At the r²SCAN+U level, post-spinel NaMn2O4 shows a spin splitting between the valence band edges of 1.39 eV and an opposite-spin CBM relative to the overall CBM of 0.88 eV.
According to r²SCAN+U, Sr3Cu3(PO4)4 [P2_1/c] has a spin splitting between the valence band edges of 0.13 eV and an opposite-spin CBM relative to the overall CBM of 0.06 eV.
At the r²SCAN+U level, Fe5(PO4)2(P2O7)2 [P2_1] shows a spin splitting between the valence band edges of 1.14 eV and an opposite-spin CBM relative to the overall CBM of 0.26 eV.
According to r²SCAN+U, Na14Mn2O9 [P-3] has a spin splitting between the valence band edges of 1.21 eV and an opposite-spin CBM relative to the overall CBM of 0.25 eV.
At the r²SCAN+U+rVV10 level, NaAgMnI4 [I-4] shows a spin splitting between the valence band edges of 0.33 eV and an opposite-spin CBM relative to the overall CBM of 0.22 eV.
According to r2SCAN meta-GGA, SrNb(BO3)2 [P-1] has a spin splitting between the valence band edges of 3.49 eV and an opposite-spin CBM relative to the overall CBM of 0.48 eV.
At the r2SCAN meta-GGA level, GdTa4O12 [Pm] shows a spin splitting between the valence band edges of 0.07 eV and an opposite-spin CBM relative to the overall CBM of 3.04 eV.
According to r2SCAN meta-GGA, NaV5S8 [Cm] has a spin splitting between the valence band edges of 0.03 eV and an opposite-spin CBM relative to the overall CBM of 0.26 eV.
At the r2SCAN meta-GGA level, Am2(CN2)Cl2 [C2/m] shows a spin splitting between the valence band edges of 3.80 eV and an opposite-spin CBM relative to the overall CBM of 0.42 eV.
According to r²SCAN+U, PbFe3O(PO4)3 [P21/m] has a spin splitting between the valence band edges of 0.11 eV and an opposite-spin CBM relative to the overall CBM of 0.63 eV.
At the r²SCAN+U level, Na2USnCl8 [P2/m] shows a spin splitting between the valence band edges of 0.04 eV and an opposite-spin CBM relative to the overall CBM of 1.05 eV.
At the r²SCAN+rVV10 level, Cr2Se2IBr [Pmm2] shows a spin splitting between the valence band edges of 0.07 eV and an opposite-spin CBM relative to the overall CBM of 1.44 eV.
According to r²SCAN+U+rVV10, Cs2RbMnCl6 [I4/mmm] has a spin splitting between the valence band edges of 0.73 eV and an opposite-spin CBM relative to the overall CBM of 2.57 eV.
According to r²SCAN+U+rVV10, CoSeO4·5H2O [P-1] has a spin splitting between the valence band edges of 0.35 eV and an opposite-spin CBM relative to the overall CBM of 0.07 eV.
At the r2SCAN meta-GGA level, Sr2CmRuO6 [P2_1/c] shows a spin splitting between the valence band edges of 0.34 eV and an opposite-spin CBM relative to the overall CBM of 2.52 eV.
At the r2SCAN meta-GGA level, Eu2As6O11 [P1] shows a spin splitting between the valence band edges of 3.32 eV and an opposite-spin CBM relative to the overall CBM of 0.00 eV.
At the r²SCAN+U level, Sr4Fe3O10 [P-1] shows a spin splitting between the valence band edges of 0.59 eV and an opposite-spin CBM relative to the overall CBM of 0.81 eV.
At the r2SCAN meta-GGA level, Pa(BH4)3 [Fm-3c] shows a spin splitting between the valence band edges of 5.00 eV and an opposite-spin CBM relative to the overall CBM of 0.34 eV.
According to r²SCAN+U+rVV10, CaCr2F12 [P-1] has a spin splitting between the valence band edges of 1.42 eV and an opposite-spin CBM relative to the overall CBM of 0.87 eV.
According to r²SCAN+U, SrMg30MnO32 [P4/mmm] has a spin splitting between the valence band edges of 1.94 eV and an opposite-spin CBM relative to the overall CBM of 0.07 eV.
At the r²SCAN+rVV10 level, K3CePm2Se6 [C2/m] shows a spin splitting between the valence band edges of 1.43 eV and an opposite-spin CBM relative to the overall CBM of 0.05 eV.
At the r²SCAN+U level, perovskite strontium plutonate shows a spin splitting between the valence band edges of 1.56 eV and an opposite-spin CBM relative to the overall CBM of 1.20 eV.
According to r2SCAN meta-GGA, GdBi3V4O16 [C222] has a spin splitting between the valence band edges of 0.01 eV and an opposite-spin CBM relative to the overall CBM of 0.00 eV.
At the r2SCAN meta-GGA level, Hg2PuO5 [C2/c] shows a spin splitting between the valence band edges of 0.44 eV and an opposite-spin CBM relative to the overall CBM of 0.48 eV.